crystal, case, theory, ⟨dNN⟩ [Å], distance between the outermost atomic planes [Å], minimum first-shell coordination distance d_min of Se [Å], longest Se–neighbour distance in the first coordination sphere [Å]
Bi₂Se₂Te, "sheet, -0.8% equibiaxial in-plane strain", DFT-LDA, 2.904, 7.281, 2.833, 2.833